First-principles data

Within PBEsol, β-Sn-type InSb (+0.8% equibiaxial strain in (001)) (remark: doubtful) is found to have an energy relative to the unstrained cell of 1.207 meV/atom.

Within PBE, KLiAu₂S₂ (space group No. 38) (remark: without LO-TO splitting) is found to have a highest zone-center phonon of 322 cm⁻¹.

Within PBE, zinc-blende HfN (+2% equibiaxial strain in (110)) is found to have a density of states within about 0.2 eV of the Fermi level of 0.330 states/eV per atom and a mean Fermi velocity of 7.322 10⁵ m/s.

Experiment gives unstrained CrTe (P63/mmc) a saturation moment per atom of 1.25 μB (0 K). NiAs-type CrTe (+2.4% equibiaxial strain in (112̄0)) was studied in PBEsol, where its magnetic moment equals 1.80 μB per atom.

Ti2Ag (space group I4/mmm) (-1.5% uniaxial strain along [110]) was studied in LDA, where its mean transverse strain equals 0.614 %.

ScCu2InO4 (space group C2/m) was studied in SevenNet-0 (machine-learned potential), where its volume equals 13.7 Å³ per atom.

Ti₃Fe₃Sn₂ (space group No. 187) was studied in MACE-MPA-0 (machine-learned potential), where its lowest optical phonon at the zone centre (negative if imaginary) equals 67.48 cm⁻¹.

Cs₃TaO₈ (space group No. 121) was studied in MACE-MPA-0 (machine-learned potential), where its volume equals 20.0 Å³ per atom.

Within HSE06@PBE, Li₂AsPS₆ (space group No. 8) (+1% equibiaxial strain in (100)) is found to have a computed smallest direct gap of 2.853 eV.

ordered Zn₀.₇₅Hg₀.₂₅Se (space group No. 6) was studied in PBE+D3(BJ), where its volume equals 24.3 Å³ per atom.

Within HSE06@PBE, a 2D sheet of Sb₈Se₆Te₅S (isotropic in-plane strain of +3%) (remark: doubtful) is found to have an ionization energy of 4.88 eV.

In the lab, LaCoO3 (perovskite, pseudocubic) shows a saturation moment per atom of 0.7 μB (10 K, per Co, at 25 kOe in plane; epitaxial film, tensile-strained on SrTiO3/Si(100), SQUID magnetometry). cubic LaCoO3 (space group Pm-3m) (at 2.5 GPa) was studied in PBEsol (remark: doubtful), where its magnetic moment equals 0.31 μB per atom.

Within PET-OMAD-S (machine-learned potential), K4ZnBiAs (space group R3m) (+1% biaxial strain in the (10-10) plane) (remark: without LO-TO splitting) is found to have a highest zone-center phonon of 298 cm⁻¹.

Within HSEsol, a 2D sheet of Sc₂SeTe₂ is found to have an electron affinity of 4.87 eV.

Within MACE-MPA-0 (machine-learned potential), Ta₄Co₇Cu (space group No. 12) (+1% equibiaxial strain in (100)) is found to have a volume of 12.9 Å³ per atom.

Within PET-OMat-S (machine-learned potential), Sn₃PbTe₄ (space group No. 221) is found to have a formation energy of -0.32 eV per atom.

La₃Ti₂N₃O₄ (space group No. 119) was studied in LDA, where its computed smallest direct gap equals 0.856 eV.

Within MACE-MPA-0 (machine-learned potential), LiZnF₃ (space group No. 63) (at 4 GPa) is found to have a volume of 10.2 Å³ per atom.

AuScSe₂ (space group No. 156) was studied in PET-MAD-S 1.6 (machine-learned potential), where its volume equals 26.1 Å³ per atom.

Within PBE+D2, Sc₂Se₂Te (space group No. 160) (remark: doubtful: the gap is so narrow that the bands may be inverted) is found to have an electron effective mass of 0.44 electron masses.

Within LDA, GeBi₂Sb₂Te₇ (space group No. 164) is found to have a formation energy of -0.15 eV per atom.

Within PBE, Pb₃Ti₂O₇ (space group No. 139) is found to have an electron effective mass of 0.69 electron masses.

cubic Si₃N₄ (at 8 GPa) was studied in PBE (remark: doubtful), where its hole mass (harmonic mean over directions) equals 0.768 m_e.

Li₃BiSe₃ (space group No. 161) was studied in PBEsol, where its lowest optical phonon at the zone centre (negative if imaginary) equals 44.60 cm⁻¹ and its mean electronic relative permittivity equals 7.470.